First-principles data

BaTiTeO₆ [P312] | HSE06 | calculated min. direct gap: 4.16 eV